Simulation summary

According to LDA, SSe$_{2}$TeZn$_{4}$ [P3m1, no. 156] ((0001) in-plane biaxial strain of -2%) (remark: doubtful: the gap is so narrow that the bands may be inverted) has a hole effective mass (harmonic mean over directions) of 0.245 m₀.
According to PBE, cubic double perovskite BiCs$_{2}$I$_{6}$Na ((111) in-plane biaxial strain of -1.5%) has a strain energy per atom of 1.183 meV/atom and an average of the two in-plane principal stresses (tension taken as positive) of -0.248 GPa.